Relaxed structures from a DFT study of the gas-phase abstraction Mo((CH3)3CN)2Cl2 + CH3 → Mo((CH3)3CN)2Cl + CH3Cl

They can include metastable forms and fragments. Learned potentials proposed many of the starting structures.

The products' complex (9 C, 2 Cl, 21 H, 1 Mo and 2 N atoms, doublet), relaxed in ωB97X-D3(BJ):
35
pbc="F F F"
Mo 0.33 -1.318 0.008
C 0.955 1.75 2.304
H 1.033 2.169 1.289
H 0.751 2.571 3.01
H 1.924 1.298 2.565
C -0.16 0.698 2.363
C -0.252 0.089 3.769
H 0.707 -0.374 4.05
H -0.5 0.862 4.515
H -1.03 -0.689 3.797
C -1.506 1.312 1.957
H -2.29 0.54 1.95
H -1.44 1.746 0.949
H -1.798 2.106 2.663
N 0.161 -0.358 1.429
C -1.972 0.67 -2.285
H -2.303 0.925 -1.267
H -2.407 -0.304 -2.554
H -2.353 1.433 -2.983
C -0.44 0.603 -2.346
C 0.025 0.215 -3.756
H -0.289 0.973 -4.492
H 1.123 0.131 -3.789
H -0.404 -0.756 -4.046
C 0.178 1.943 -1.927
H -0.126 2.746 -2.619
H -0.148 2.213 -0.912
H 1.277 1.876 -1.929
N -0.008 -0.428 -1.428
Cl -0.778 -3.402 0.13
Cl 2.56 -2.633 -0.108
C 2.328 -4.41 -0.081
H 1.711 -4.68 -0.943
H 1.813 -4.665 0.85
H 3.329 -4.852 -0.134

The reactants' complex (9 C, 2 Cl, 21 H, 1 Mo and 2 N atoms, doublet), relaxed in ωB97X-D3(BJ):
35
pbc="F F F"
Mo -0.915 -1.186 -0.637
C -2.36 2.629 -0.303
H -2.207 3.686 -0.033
H -3.138 2.209 0.353
H -2.718 2.581 -1.342
C -1.049 1.845 -0.15
C -0.572 1.872 1.306
H -1.335 1.434 1.967
H 0.354 1.292 1.419
H -0.379 2.908 1.628
C 0.023 2.393 -1.1
H -0.323 2.333 -2.143
H 0.242 3.446 -0.862
H 0.951 1.811 -1.013
N -1.325 0.471 -0.528
C 1.757 -1.49 2.144
H 2.736 -1.568 2.643
H 1.144 -2.358 2.428
H 1.251 -0.581 2.504
C 1.946 -1.442 0.622
C 2.746 -0.206 0.196
H 2.284 0.715 0.579
H 2.8 -0.142 -0.901
H 3.771 -0.267 0.594
C 2.627 -2.722 0.117
H 3.638 -2.81 0.544
H 2.708 -2.705 -0.981
H 2.042 -3.607 0.408
N 0.631 -1.4 0.023
Cl -0.528 -1.713 -2.854
Cl -2.204 -2.361 0.881
C -3.579 -1.264 -1.844
H -4.099 -0.875 -0.967
H -3.587 -2.34 -2.029
H -3.334 -0.589 -2.666
